Mn2Rh3Sb (P-3m1, No. 164) was studied in mBEEF, where its DOS within ~0.2 eV of E_F equals 0.283 states/eV per atom, its spin polarisation of the electronic states near the Fermi level equals 69.06 % and its largest local magnetic moment (spin contribution) equals 4.039 μ_B.
BaNb7O9 (P4/mmm, No. 123) was studied in BEEF-vdW (remark: doubtful: it includes the strain energy of another functional's geometry), where its heat of formation equals -2.31 eV/atom.
Within HISS, HfZrTaS6 (Cm, No. 8) is found to have a DOS within ~0.2 eV of E_F of 0.222 states/eV per atom.
Ca2NbO4 (I4/mmm, No. 139) was studied in SevenNet-0 (machine-learned potential), where its atomic volume equals 14.0 Å³ per atom.
Hf2FePtSb2 (I-42d, No. 122) (-2.4% (001) biaxial strain) was studied in r2SCAN+rVV10, where its orientationally averaged effective hole mass (harmonic average) equals 1.390 m_0, its E(ε) − E(0) equals 21.81 meV/atom and its mean biaxial stress (tension positive) equals -7.622 GPa.
Within DFT-r2SCAN, K2ZrBr5Cl (I4mm, No. 107) is found to have an atomic volume of 32.7 Å³ per atom.
Ag2CdBr2I2 (P1) was studied in DFT (LDA), where its calculated energy band gap equals 1.41 eV.
LaPtGa3 (I4mm, No. 107) was studied in PET-OMat-S (machine-learned potential), where its heat of formation equals -0.83 eV/atom.
RuTi3Ni4Ge4 (P3m1, No. 156) was studied in DFT-PBEsol, where its DOS within ~0.4 eV of E_F equals 0.706 states/eV per atom.
Within SevenNet-l3i5 (machine-learned potential), Cu2ZnZrSe3Te (Cm) is found to have a heat of formation of -0.56 eV/atom.
LuRu2BP (Cmcm, No. 63) was studied in DFT-r2SCAN, where its DOS within ~0.2 eV of E_F equals 0.424 states/eV per atom, its modulus of rigidity (Hill average) equals 73.03 GPa, its E_Hill equals 195.1 GPa, its Voigt-Reuss-Hill Poisson ratio ν_VRH equals 0.336, its isotropic aggregate V_P equals 5.567 km/s and its v_t (polycrystal) equals 2.768 km/s.
Pb2HgS2Cl2 (C2/m) was studied in DFT-HSE06, where its length of lattice vector a equals 14.23 Å, its length of lattice vector b equals 4.275 Å, its c equals 9.060 Å, its ρ_calc equals 5.608 g/cm3, its mean NN distance equals 2.631 Å and its interaxial angle β in the conventional cell equals 126.3 deg.